First-principles data

When Ba2Cu (I4/mmm) is calculated with MACE-MPA-0 (machine-learned potential) (remark: without LO-TO splitting), the highest optical phonon frequency at Γ is 89 cm-1.
We ran DFT-PBEsol on cubic SrPdF6 (Fm-3m) (+2% biaxial strain in the (001) plane) (remark: without LO-TO splitting) and found that its highest optical phonon frequency at Γ is 597 cm-1.
When stibnite Sb2S3 (Pnma) is calculated with rVV10 (remark: without LO-TO splitting), the highest optical phonon frequency at Γ is 313 cm-1.
When orthorhombic SbF3 (Ama2) (at 1.5 GPa) is calculated with r²SCAN+D3(BJ) (remark: without LO-TO splitting), the highest optical phonon frequency at Γ is 573 cm-1.
When orthorhombic ordered Ba0.5Sr1.5CoPdN (Fmmm) (+0.5% biaxial strain in the (010) plane) is calculated with PET-MAD-S 1.6 (machine-learned potential) (remark: without LO-TO splitting), the highest optical phonon frequency at Γ is 829 cm-1.
When hexagonal Mo2Al (P63/mmc) is calculated with DFT-PBEsol (remark: without LO-TO splitting), the highest optical phonon frequency at Γ is 391 cm-1.
We ran DFT-PBEsol on MgZn2O3 (I-4m2) (at 10 GPa) (remark: without LO-TO splitting) and found that its highest optical phonon frequency at Γ is 622 cm-1.
We ran DFT-r2SCAN on monoclinic Ge2BiSbSe5 (Cm) (-1% uniaxial strain along [100]) (remark: without LO-TO splitting) and found that its highest optical phonon frequency at Γ is 207 cm-1.
We ran DFT (LDA) on 1T-HfSe2 (P-3m1) (remark: without LO-TO splitting) and found that its highest optical phonon frequency at Γ is 221 cm-1.
We ran DFT-PBEsol on FeTl3 (P42/mnm) (remark: without LO-TO splitting) and found that its highest optical phonon frequency at Γ is 222 cm-1.
When tetragonal LaCu2BiO2Se2 (P4mm) (+1.5% biaxial strain in the (100) plane) is calculated with AM05 (remark: without LO-TO splitting), the highest optical phonon frequency at Γ is 419 cm-1.
We ran DFT-r2SCAN on Ag4Al3 (Immm) (remark: without LO-TO splitting) and found that its highest optical phonon frequency at Γ is 286 cm-1.